YAuSi (space group P-6m2), (11-20) surface plane, film 4.3 angstroms in thickness by r2SCAN+SOC → workfunction 3.94 eV
CoPt<sub>2</sub>Ni<sub>4</sub> (space group C2/m), (100) surface plane, film 8.4 angstroms in thickness by PBEsol → workfunction 5.15 eV
Zr3Al2O (space group P4132), (001) surface, 7.3 Å film by optPBE-vdW → workfunction 3.69 eV
Co<sub>4</sub>Cu (space group R-3m), (0001) surface plane, film 10.1 angstroms in thickness by MS-B86bl → workfunction 4.98 eV
B2 ThSe, (110) surface plane, film 15.3 angstroms in thickness by PBEsol → workfunction 2.68 eV
TaPd<sub>6</sub>Cu<sub>5</sub> (space group Cmmm), (010) surface plane, film 17.6 angstroms in thickness by r2SCAN+SOC → workfunction 4.57 eV
Sc<sub>2</sub>Ti<sub>2</sub>Sn<sub>2</sub>N (space group I4/mmm), (001) surface plane, film 14.7 angstroms in thickness by r2SCAN+rVV10 → workfunction 3.62 eV
NbMo (space group Pm-3m), (110) surface plane, film 11.3 angstroms in thickness by LDA → workfunction 4.72 eV
HfVGa, thin (100)-oriented layer, ca. 9 Å thick, in the ordered crystal's own setting, outermost Ga sites occupied by In by PBEsol → workfunction 4.12 eV
BaRhGe<sub>3</sub> (space group I4mm), (100) surface plane, film 6.8 angstroms in thickness by HSE06 → workfunction 3.49 eV
HfZr<sub>2</sub> (space group Cmcm), (001) surface plane, film 10.1 angstroms in thickness by PBEsol → workfunction 4.32 eV
ScZr<sub>7</sub> (space group Immm), (100) surface plane, film 7.8 angstroms in thickness by N12 → workfunction 2.95 eV
Sc5SiS5 (space group C2/m), (100) surface, 11.0 Å film by PBEsol → workfunction 3.83 eV
SrPdSb (space group P-6m2), (11-20) surface plane, film 4.5 angstroms in thickness by r2SCAN → workfunction 4.11 eV
ScPtGa (space group Pnma), (010) surface plane, film 8.7 angstroms in thickness by MVS → workfunction 4.43 eV
Mg<sub>3</sub>PdAl<sub>3</sub>Ge<sub>2</sub> (space group P-62m), (10-10) surface plane, film 17.5 angstroms in thickness by WC → workfunction 3.92 eV
InSn<sub>3</sub> (space group I4/mmm), (100) surface plane, film 9.3 angstroms in thickness by HISS → workfunction 4.09 eV
Cu<sub>2</sub>Al<sub>5</sub>, thin (101)-oriented layer, around 8 angstroms thick, outermost copper swapped out for nickel by PBEsol → workfunction 4.27 eV
NbW<sub>2</sub> (space group Cmmm), (100) surface plane, film 9.5 angstroms in thickness by HISS → workfunction 4.12 eV
RuZn3 (space group I4/mmm), (100) surface, 5.6 Å film by r2SCAN → workfunction 4.50 eV
In<sub>8</sub>Sn<sub>3</sub> (space group C2/m), (110) surface plane, film 8.7 angstroms in thickness by HSE06 → workfunction 3.94 eV
NbCu<sub>2</sub> (space group I4/mmm), (101) surface plane, film 10.5 angstroms in thickness by HSE06 → workfunction 4.34 eV
Hf3WC4 (space group C2/m), (010) surface, 6.4 Å film by r2SCAN+SOC → workfunction 3.69 eV
LaAu<sub>2</sub>ZnAl (space group I-4m2), (100) surface plane, film 8.4 angstroms in thickness by r2SCAN → workfunction 3.69 eV
BaPt<sub>4</sub>Si<sub>4</sub> (space group I4/m), (100) surface plane, film 8.4 angstroms in thickness by PBEsol → workfunction 4.26 eV
OsO<sub>2</sub>Cl<sub>2</sub>, 2D form by LDA → workfunction 7.12 eV
Ni<sub>4</sub>Au<sub>2</sub>Si<sub>7</sub>, thin (001)-oriented layer, around 8 angstroms thick, outermost nickel swapped out for platinum by PBEsol → workfunction 5.13 eV
SrPt<sub>2</sub>As<sub>2</sub> (space group P2<sub>1</sub>/c), (010) surface plane, film 8.9 angstroms in thickness by LDA → workfunction 4.18 eV
Ni2AuSn (space group I4/mmm), (101) surface, 13.2 Å film by HSE06 → workfunction 4.65 eV
V<sub>2</sub>ZnN (space group P6<sub>3</sub>/mmc), (10-10) surface plane, film 7.4 angstroms in thickness by HISS → workfunction 4.30 eV
CaPdPtGe<sub>2</sub> (space group P4/nmm), (100) surface plane, film 4.3 angstroms in thickness by PBEsol → workfunction 3.82 eV
La<sub>3</sub>PSe<sub>2</sub> (space group Immm), (001) surface plane, film 6.4 angstroms in thickness by r2SCAN (remark: doubtful) → workfunction 2.47 eV